Q: What does HSE06 on r2SCAN geometries give for an In atom (bonded to 5 O; to 6 O without the defect; 2.00 Å from the defect) at an O vacancy (charge 0; the missing O was bonded to 4 In; nearest metals In at 2.0 Å, In at 2.0 Å, In at 2.5 Å, In at 2.6 Å and In at 3.3 Å) in indium zinc oxide (amorphous, 2 In per 1 Zn) (remark: such values missed their lab check, which had only other elements; a learned potential made the glass; it may ionize in a larger cell; includes a lasting rearrangement of the glass)?
A: The ¹¹⁵In nuclear quadrupole coupling constant (C_Q) is 141 MHz.

Q: What does DFT-HSE06 give for a nearest-neighbor Ti_Mg–Li_Mg pair in magnesium monoxide (Fm3̄m) (charge 0, spin 1/2, about Cs symmetry, nucleus: O with 5 Mg at 2.11 to 2.13 Å and 1 Ti at 2.13 Å, 2.13 Å from the atom with the most spin)?
A: The ¹⁷O hyperfine coupling (Axx + Ayy + Azz)/3 is 0.93 MHz, the ¹⁷O anisotropic hfi parameter (A∥ − a)/2 is -3.45 MHz, the ¹⁷O quadrupolar coupling constant CQ is -0.73 MHz, the EFG asymmetry parameter η is 0.77, the atomic spin population (Voronoi partitioning) is 0.024 electrons and the spin-up minus spin-down p occupation in the atom's PAW sphere is 0.008 electrons.

Q: What does DFT-PBEsol give for yttrium and hydrogen co-doped monoclinic Hf₀.₅Zr₀.₅O₂ (P21/c) with cation-site and anion-site dopant fractions of 3.12% and 1.56% respectively (no applied stress, one SQS realization with cell contents Zr₁₆Hf₁₅YO₆₃H) (remark: not checked against measurements)?
A: The ΔE vs. Pca2_1 is -52.7 meV per formula unit.

Task: estimate the DFT-r2SCAN result for Moᵢ diffusion in iridium(IV) oxide (P4₂/mnm).
Answer: Bader charge on Mo in the most stable configuration 1.94 e, μ(Mo) in the lowest-energy state 0.78 μB, relaxation volume in the lowest-energy state 12.9 Å^3, shortest Mo–O interatomic distance in the most stable configuration 2.02 Å and shortest Mo–Ir interatomic distance in the most stable configuration 2.48 Å

Q: What does r2SCAN+rVV10 on rev-vdW-DF2 geometries give for an ordered monolayer of the sulfonic acid C6H6O3S (R-SO3H → RSO3* + ½ H2, R = phenyl) on (0001) face of bare ruthenium (3.17 × 10¹⁴ molecules/cm², 1 per cell) (remark: not checked against measurements)?
A: The reaction energy per molecule relative to the uncoated surface and gas-phase molecules (negative = favorable) is -2.31 eV and the surface work function prior to functionalisation is 5.17 eV.

Task: estimate the DFT-PBEsol result for Pca2₁ ZrO₂ with 3.12% Zn on cation sites, compensated by vacancies on 1.56% of O sites (ε = -2% (biaxial), (001) film, Zr₃₁ZnO₆₃ SQS supercell, uniform P reversal, spacer and polar layers trading places) (remark: the same calculation in r2SCAN+rVV10 missed its lab check; real films switch at far lower fields).
Answer: forward intrinsic coercive field (maximum-slope estimate from the switching path) 9.0 MV/cm and intrinsic coercive field for backward switching, from the steepest slope of the energy path 6.9 MV/cm

Q: What does HSE06 on r2SCAN+rVV10 geometries give for wurtzite GaN alloyed with Ca and Ge at 25% and 25% of the cation sites, respectively (fully relaxed, one Ga₂₄Ca₁₂Ge₁₂N₄₈ SQS, lowest unconstrained polarization switching pathway found for 48 f.u.)?
A: The computed energy gap (at the transition state) is 1.85 eV.

Q: What does DFT-r2SCAN give for a nearest-neighbor Hᵢ–Mg_Hf pair in m-hafnium dioxide (μ_tot(q = +1) = 0 μB, μ_tot(q = 0) = 1 μB) (remark: one charge is never the lowest (negative U); such energies were too low in their lab check)?
A: The vertical optical emission energy, conduction band to defect, charge +1 before capture is 0.24 eV.

Q: What does r2SCAN ΔSCF give for a nearest-neighbor V_N–Mg_B pair in cubic boron nitride (charge -2, atom: B with 1 N at 1.55 Å, 2 B at 1.86 to 1.87 Å and 1 Mg at 2.03 Å, 1.0 Å from the defect) (remark: such values missed their lab check, which had only other elements; the ground state's spin is unsure)?
A: The B 1s core-level shift (CLS) referenced to the ideal bulk crystal is -2.98 eV, the initial-state B 1s binding-energy shift with respect to the pristine crystal is -1.92 eV and the final-state contribution to the B 1s core-level shift relative to the perfect crystal is -1.06 eV.

Q: What does RPBE on rescaled r2SCAN geometries give for a freestanding nanowire (growth direction [100], diameter 0.47 nm) of osmium monosilicide (Pm3̄m) (periodic Os₂Si₂ cell of 4 atoms, current parallel to the wire, at 300 K) (remark: not checked against measurements; run without spin, though it may be magnetic)?
A: The ballistic conductance Gb with EF shifted by -0.2 eV is 3.01 G₀, the ballistic conductance Gb with EF shifted by -0.1 eV is 3.23 G₀, the ballistic conductance Gb with EF shifted by +0.1 eV is 3.99 G₀ and the ballistic conductance Gb with EF shifted by +0.2 eV is 4.02 G₀.

Q: What does RPBE give for niobium(IV) carbide (Fm3̄m) (under uniaxial tension along [111], all other stress components relaxed) (remark: past the first instability in r2SCAN)?
A: The tensile stress (true) at 27.5% extension is 71.3 GPa, the tensile stress (true) at 30% extension is 72.5 GPa, the tensile stress (true) at 32.5% extension is 73.0 GPa, the tensile stress (true) at 35% extension is 73.0 GPa, the tensile stress (true) at 37.5% extension is 72.3 GPa and the tensile stress (true) at 40% extension is 69.9 GPa.

Q: What does rev-vdW-DF2 give for the conversion of Al(CH₃CH(CH₂)CH₃)* + H* to Al* + CH₃CH(CH₃)CH₃* over RuAl(110) (Al/Ru-terminated) (remark: this method missed its lab check)?
A: The activation energy relative to the separately adsorbed reactants is 1.70 eV.